Crystal & Space group & System & Functional & Remark & Step dipole moment per period (positive if it lowers the work function) [D] \\
\hline
Co & No. 225 & surface step with line direction [011] on the (100) plane, non-reconstructed (7 -1 1) vicinal slab, 1 ML step height, 8.6 Å terrace width & r2SCAN+rVV10 on rescaled PBEsol geometries & such dipoles came out smaller than the few measured ones & 0.019 \\